First-principles data

formula  space group  case  functional  remark  result  measured
CaAu10Cu2  P-1  neutral Au vacancy (12-fold site), 26-atom cell, from the pure elements  OFR2  doubtful: it includes the strain energy of another functional's geometry  formation enthalpy 1.0 eV  -
beta-PtO2  Pnnm  (110) surface, 6.4 Å film  HSE12  -  calculated smallest direct gap 1.066 eV  -
Hf1 O8 Si1 Sn2  Immm  -  rMS-RPBEl  -  calculated smallest direct gap 2.624 eV  -
ordered Sc0.5Ga0.25Al0.25N  Pm  neutral missing Sc atom (site 1 of 2), cell size N_atoms = 32  DD-r2SCANH  doubtful  calculated maximum bandgap in the neighbourhood of the Fermi energy 1.812 eV  -
Cu6 Mn1 Pt2  C2/m  (100) face, 21.0 Å thick  DFT-PBEsol  not the ground state  work function φ 4.4 eV  -
Ni3 V2  Cmcm  -  PET-OMat-S (machine-learned potential)  -  ΔEf -0.2 eV/atom  -
ordered CdS0.75Te0.125Se0.125  Pm  -  DFT-r2SCAN  -  effective mass of electrons 0.13 m0  -
Mg4ZnSTe2Se2  P1  -  DFT-PBEsol  -  ΔEf -1.0 eV/atom  -
LaCuIrGe2  I-4m2  Pd substituting for Ir, 1 in 5  DFT-HSE06  -  average DOS within approximately ±0.4 eV of the Fermi level 0.443 states/eV per atom  -
MoVS3Te  P3m1  -  PBEsol+DMFT  -  long-time d-shell moment in the paramagnet (maximum over sites) 0.720 μ_B; largest unscreened (instantaneous) d-shell local moment 1.952 μ_B  -
Mg2V2O7  P-1  As substituting for O (site 2 of 7), 3.57% As  DFT-HSE06  doubtful  calculated maximum bandgap in the neighbourhood of the Fermi energy 1.992 eV  -
thallium gallium diselenide  I4/mcm  (100) face, 11.9 Å thick  DFT-HSE06  -  calculated bandgap 1.3 eV  bulk TlGaSe2 (C2/c): band gap 1.93 eV (indirect)
Ag5 In1  P-62m  -  r2SCAN+SOC  -  average DOS within approximately ±0.4 eV of the Fermi level 0.270 states/eV per atom  -
Al1 N1 V2  R-3m  -  OFR2  doubtful: it includes the strain energy of another functional's geometry  ΔEf -0.8 eV/atom  -
Ag1 Ga5 Mg4  P4/mmm  -  vdW-DF2  doubtful  average DOS within approximately ±0.2 eV of the Fermi level 0.323 states/eV per atom  -
magnesium orthogermanate  Pbam  (010) face, 9.0 Å thick  MS-PBEl  -  surface formation energy 1.2 J/m2  -
Ag1 Li1 Mn2 Se6 Ti1  P312  -  MS1  -  average DOS within approximately ±0.4 eV of the Fermi level 0.319 states/eV per atom; DOS spin polarization near EF 91.02 %; largest local magnetic moment (spin contribution) 4.196 μ_B  -
Ba2Ca2PBiO  I4mm  Rb substituting for Ba (6-fold site), 1 in 10  r2SCAN+SOC  doubtful: it includes the strain energy of another functional's geometry  energy of substitution 1.7 eV  -
Ag1 In2 Na1 Te4  I-42m  (100) face, 6.4 Å thick  PBEsol+D3(BJ)  -  ionisation energy 4.7 eV  -
Cd1 Mg2 S6 Zn3  Cm  neutral missing Zn atom (site 1 of 3), cell size N_atoms = 48  BEEF-vdW  doubtful: the moment doesn't fit the electron count, so bands are partly filled on this k-mesh  net spin magnetisation per cell 1.609 μ_B; largest local magnetic moment (spin contribution) 0.200 μ_B  -
ordered Hf0.5Ti0.5NiSi  Cm  -  DFT-HSE06  -  V/N 15 A^3/atom  -
N1 O1 Ti4  I4_1md  (110) face, 12.3 Å thick  DFT-HSE06  doubtful: it includes the strain energy of another functional's geometry  surface formation energy 2.9 J/m2  -
Fe3 V1  Fmmm  -  SCAN+rVV10  doubtful  magnetic moment 1.4 μB/atom  -
Ag2 S2 Sn1 Te2 Zn1  Fmm2  neutral Sn on the Te site, 32-atom supercell, elemental reference states  r2SCAN+SOC  doubtful: it includes the strain energy of another functional's geometry  formation enthalpy 0.5 eV  -
Mg5 Mn1 Pt6  Immm  -  DFT-r2SCAN  -  lattice parameter a 4.188 Å; lattice parameter b 7.010 Å; c lattice constant 12.56 Å; ρ 12.13 g/cm3; mean distance to the closest neighbouring atom 2.719 Å; shortest interatomic distance d_min 2.712 Å  -
Ca3LaNi8  R3m  neutral Ca vacancy (next to 1 Ca, 3 La and 12 Ni), 36-atom cell  r2SCAN+rVV10  -  average DOS within approximately ±0.4 eV of the Fermi level 0.780 states/eV per atom  -
cubic perovskite strontium metasilicate  -  Ni dopant on a Si site, 1/8 substitution  DFT (LDA)  doubtful: it includes the strain energy of another functional's geometry  energy of substitution 8.0 eV  -
N2 P1 Sn1 Ti4  P-6m2  -  vdW-DF3-opt2  -  average DOS within approximately ±0.2 eV of the Fermi level 0.549 states/eV per atom  -
Sc2ZrIn  I4/mmm  (100) surface, 6.6 Å film  DFT-HSE06  doubtful: it includes the strain energy of another functional's geometry  surface formation energy 1.4 J/m2  -
Pd5AgSe  P4/mmm  Pt substituting for Pd (12-fold site), 1 in 20  DFT-r2SCAN  -  average DOS within approximately ±0.4 eV of the Fermi level 0.520 states/eV per atom  -
ScZrRuIn  P4mm  Hf substituting for Sc, 1 in 8  DFT-r2SCAN  -  lattice parameter a 3.227 Å; c lattice constant 7.513 Å; average distance from the dopant site to its 13 nearest neighbors 3.049 Å; ΔV/V (per-atom volumes) 0.386 %  -
ordered Mg0.5Hg0.5S  R-3m  (11-20) face, 5.9 Å thick  DFT-HSE06  -  calculated bandgap 2.8 eV  -